DFT results

## orthorhombic K2CuNbSe4 (Fddd, No. 70)
HSE06 results
calculated energy gap: 1.88 eV

## hexagonal LiBiTe2 (P63mc, No. 186)
HSE06 with spin-orbit coupling results
difference between the direct and fundamental band gaps (HSE06+SOC): 0.01 eV
spin–orbit lowering of the HSE06 gap E_g: 1.09 eV

## orthorhombic EuRhPt (Imma, No. 74)
r2SCAN results
atomic volume: 18.7 A^3/atom

## tetragonal MgBeCl4 (I-4, No. 82)
PBE results
magnetization M: 0.00 μ_B/atom

## rhombohedral CdCN2 (R-3m, No. 166)
HSEsol results
calculated minimum direct energy gap: 3.66 eV
theoretical density: 4.91 g cm⁻³
E_compound − E_competing phases: 63 meV atom⁻¹

## rhombohedral GeTe (R-3m, No. 166)
r2SCAN+D4 results
magnetization M: 0.00 μ_B/atom

## orthorhombic CaFe2O4 (Cmcm, No. 63)
r2SCAN results
magnetic polarization J: 0.00 T
ferromagnetic stabilization energy relative to the lowest competing magnetic order: -145.9 meV per magnetic atom

## tetragonal DyCuSb2 (P4/nmm, No. 129)
r2SCAN results
atomic volume: 22.7 A^3/atom

## tetragonal Lu2Mo3O12 (P-4, No. 81)
HSE06 results
calculated energy gap: 4.10 eV

## orthorhombic CeCrFeB6 (Imm2, No. 44), spin-unpolarized
r2SCAN results
K_0: 251 GPa

## hexagonal YMgCu (P-62m, No. 189)
r2SCAN results
theoretical density: 4.59 g cm⁻³
E_compound − E_competing phases: 0 meV atom⁻¹
cohesive energy of the solid: 3.45 eV per atom
DOS at E_F: 0.77 per eV per atom

## tetragonal InAlPoTe4 (I-4, No. 82)
HSE06 results
calculated energy gap: 1.98 eV

## triclinic Sr2ScMoO6 (P-1, No. 2)
r2SCAN+U results
atomic volume: 12.9 A^3/atom

## tetragonal Sc2Pt2In (P4/mbm, No. 127)
the RPA on formation and cohesion (on PBEsol's orbitals) results
remark: from fcc In
RPA-calculated E_form: -1.08 eV per atom

## monoclinic ScSn2NbO6 (Pc, No. 7)
r2SCAN+rVV10 results
formation energy from the elements: -2.52 eV per atom

## orthorhombic Tl2HgO2 (Cmce, No. 64)
rev-vdW-DF2 results
calculated energy gap: 1.22 eV

## Na3BiMg2O6 (C2/m)
r2SCAN results
shear modulus G: 69.2 GPa
modulus of elasticity in tension: 169 GPa

## tetragonal Cs3BiCl6 (I4/m, No. 87)
r2SCAN+rVV10 results
formation energy from the elements: -1.93 eV per atom

## Ta5Te4S4 (F-43m)
PBE results
maximum local magnetic moment: 0.67 Bohr magnetons
magnetic polarization J: 0.10 T
absolute spin polarisation at the Fermi level: 96 %
ferromagnetic stabilization energy relative to the lowest competing magnetic order: 11 meV per magnetic atom

## triclinic FeSnF6 (P-1, No. 2)
HSE06 results
decrease in HSE06 E_g on switching to the FM configuration: 0.13 eV
FM-state bandgap (HSE06): 2.39 eV

## monoclinic BiO2 (C2/c, No. 15), gap: HSE06, wavelength: 589, thickness: 500
r2SCAN with independent particles and HSE06's gap, at 589 nm results
n at 589 nm (for ħω < direct E_g): 2.76
refractive-index anisotropy Δn at 589 nm (when below the direct energy gap): 0.189

## hexagonal LiPtPb (P63/mmc, No. 194)
r2SCAN results
formation energy from the elements: -0.45 eV per atom

## NbCo2Pd (I4/mmm)
r2SCAN results
magnetization M: 0.00 μ_B/atom

## orthorhombic VCo5Pt2 (Pmmm, No. 47)
r2SCAN results
atomic volume: 12.4 A^3/atom